Simulation summary

Compound  Method  Remark  Result
PbBi₂Te₄/Bi₂Se₃ bilayer  r²SCAN+rVV10 with HSE06 band edges  -  barrier height for electrons going from Bi₂Se₃ to PbBi₂Te₄ 0.379 eV
WS2 on TiNBr  r²SCAN+rVV10 with HSE06 band edges  -  barrier height for electrons going from TiNBr to WS₂ 1.54 eV
CaFI/WS₂ bilayer  r²SCAN+rVV10 with HSE06 band edges  -  barrier height for electrons going from WS₂ to CaFI 2.01 eV
CaFI/SnS₂ bilayer  r²SCAN+rVV10 with HSE06 band edges  -  barrier height for electrons going from SnS₂ to CaFI 3.14 eV
MgPSe₃/HfS₂ bilayer  r²SCAN+rVV10 with HSE06 band edges  -  barrier height for electrons going from HfS₂ to MgPSe₃ 1.30 eV
PtO2 on SnS2  r²SCAN+rVV10 with HSE06 band edges  -  barrier height for electrons going from SnS₂ to PtO₂ 0.190 eV
MoTeS/ZrSSe bilayer  r²SCAN+rVV10 with HSE06 band edges  -  barrier height for electrons going from ZrSSe to MoTeS 0.194 eV
PtS2 on HgI2  r²SCAN+rVV10 with HSE06 band edges  -  barrier height for electrons going from HgI₂ to PtS₂ -0.364 eV
PtSSe/PbI₂ bilayer  r²SCAN+rVV10 with HSE06 band edges  -  barrier height for electrons going from PbI₂ to PtSSe 0.359 eV
HfSe₂/WSSe bilayer  r²SCAN+rVV10 with HSE06 band edges  -  barrier height for electrons going from WSSe to HfSe₂ -1.40 eV
HfS2 on SbI3  r²SCAN+rVV10 with HSE06 band edges  -  barrier height for electrons going from SbI₃ to HfS₂ -0.823 eV
HfSSe/Mo₀.₇₅W₀.₂₅Te₂ bilayer  r²SCAN+rVV10 with HSE06 band edges  -  barrier height for electrons going from Mo₀.₇₅W₀.₂₅Te₂ to HfSSe -1.02 eV
WSeTe/CdI₂ bilayer  r²SCAN+rVV10 with HSE06 band edges  -  barrier height for electrons going from CdI₂ to WSeTe 0.388 eV
CdCl₂/HfSe₃ bilayer  r²SCAN+rVV10 with HSE06 band edges  -  barrier height for electrons going from HfSe₃ to CdCl₂ 1.08 eV
HfSe₂/WTe₂ bilayer  r²SCAN+rVV10 with HSE06 band edges  unreliable, as it has next to no gap  barrier height for electrons going from WTe₂ to HfSe₂ -1.07 eV
ZrSe2 on WSe2  r²SCAN+rVV10 with HSE06 band edges  -  barrier height for electrons going from WSe₂ to ZrSe₂ -1.36 eV